First-principles data

tetragonal Ba6SiGeO2 in I-42m, uniaxial [110] strain of +3% by r²SCAN → energy difference ΔE with respect to the unstrained lattice 4.493 meV/atom, uniaxial tensile stress (negative in compression) 1.620 GPa
tetragonal SrAg6Sn2 in P4/mmm by r²SCAN → density of states N(E) averaged over approximately E_F ± 0.2 eV 0.277 states/eV per atom
InAlS3 in R3c by mBJ → electron band mass 0.21 m₀
Nb4ReMo in Cmmm, at 6 GPa by PBEsol → density of states N(E) averaged over approximately E_F ± 0.2 eV 0.540 states/eV per atom
monoclinic WTaSiGe3 in C2 by r²SCAN → density of states N(E) averaged over approximately E_F ± 0.2 eV 0.394 states/eV per atom
C46H44N6Se2 in P-1 by HSE06+D3(BJ) → calculated lowest direct band-gap energy E_dir 1.261 eV
BaLaS2H in P4/nmm, on the lattice of BaLaS2F by HSE06 → calculated E_gap 0.92 eV
orthorhombic In5AlAs4Sb2 in Pmm2, in the unit cell of In5AlP4Sb2 by HSE06 → calculated E_gap 0.80 eV
orthorhombic LaF3 (lanthanum fluoride) in Pmmn by PBEsol → electron band mass 5.62 m₀
Ag2NiSnS4 in I-4 by PBEsol+DMFT → largest lasting magnetic moment of any d shell in the paramagnetic regime 0.509 Bohr magnetons, largest instantaneous d-shell magnetic moment 1.068 Bohr magnetons, m*/m_band 1.580
tetragonal MoCo2Cu in I4/mmm by PBEsol → density of states N(E) averaged over approximately E_F ± 0.2 eV 0.633 states/eV per atom, mean carrier speed at the Fermi energy 3.524 10⁵ m/s, G_H 110.7 GPa, polycrystalline Young's modulus (Hill) 291.2 GPa, elastic stiffness constant C11 346.3 GPa, elastic stiffness constant C12 215.9 GPa
K3AlF6 in Fm-3m, -1% biaxial strain in the (001) plane by r²SCAN → energy difference ΔE with respect to the unstrained lattice 1.756 meV/atom, half-trace of the in-plane stress tensor (compression negative) -1.311 GPa
tetragonal As2OS2 in P4/nmm by rVV10 (remark: without LO-TO splitting) → maximum zone-center phonon frequency (no LO-TO splitting) 478 cm-1
tetragonal Tl2SeCl4Br2 in I4/mmm by r²SCAN → average volume per atom 28.5 A^3/atom
trigonal MgHgCdSe3 in P3m1, in the unit cell of MgHgCdS3 by PBE0@PBE → calculated E_gap 2.06 eV
tetragonal CrCoPt6 in P4mm, (001) in-plane biaxial strain of +2%, no out-of-plane cell relaxation by r²SCAN → density of states N(E) averaged over approximately E_F ± 0.4 eV 1.022 states/eV per atom, highest spin moment of any atom 3.354 Bohr magnetons, energy difference ΔE with respect to the unstrained lattice 18.04 meV/atom, half-trace of the in-plane stress tensor (compression negative) 9.267 GPa